Compound  Space group  Case  Functional  Result
Sr2FeBiO6 (strontium iron bismuth oxide)  P4/mmm  -  DFT-PBEsol  DOS within ~0.2 eV of EF 0.208 states/eV per atom; DOS spin polarization near EF -20.13 %; highest spin magnetic moment among all atomic sites 3.019 μB
TaVSe5  I4mm  at 0.5 GPa  DFT-PBE  DOS within ~0.2 eV of EF 0.591 states/eV per atom; DOS spin polarization near EF 27.35 %